{"compound": "hydroxylated monoclinic HfO2(-111), with 2.3 terminal OH and 2.3 bridging OH per nm²", "system": "Hf atom (in C2H6HfN; bonded to N, and to 4 O of the surface) of the adsorbed product of the step O-H* + (O)2Hf(NMe2)2* → (O)3Hf(NMe2)* + HNMe2 (earlier: Hf(NMe2)4 binds at O-H and loses NMe2 as HNMe2, then the grafted group loses NMe2 as HNMe2 to another O-H), coverage 0.76 per nm²", "method": "PBEsol ΔSCF on r²SCAN+rVV10 geometries", "remark": "not checked against measurements; the product may have lower forms; less sure for a transition metal in a compound", "ΔE_b(Hf 4f7/2) with respect to Hf with 4 N nearest neighbors in gaseous Hf[N(CH3)2]4 [eV]": 0.03}
{"compound": "α-cristobalite SiO2 (101) with silanol number α_OH = 4.9 nm⁻² (single silanols)", "system": "Hf atom (in C13H17HfO4; bonded to O and 6 C, and to 2 O of the surface) of the adsorbed product of the step O-Hf(MeCp)2(OMe)* + O3 → O-Hf(MeCp)(OMe)(MeCpO3)* (earlier: Hf(MeCp)2Me(OMe) binds at O-H and loses Me as CH4), surface concentration Γ = 0.61 nm⁻²", "method": "r²SCAN ΔSCF on r²SCAN+rVV10 geometries", "remark": "not checked against measurements; the product may have lower forms; less sure for a transition metal in a compound", "core-level Hf 4f7/2 binding-energy shift (relative to Hf bonded to O and 11 C in gaseous Hf(MeCp)2Me(OMe)) [eV]": 1.09, "initial-state part of the Hf 4f7/2 shift (relative to Hf bonded to O and 11 C in gaseous Hf(MeCp)2Me(OMe)) [eV]": 1.54, "final-state (screening) part of the Hf 4f7/2 shift (relative to Hf bonded to O and 11 C in gaseous Hf(MeCp)2Me(OMe)) [eV]": -0.45}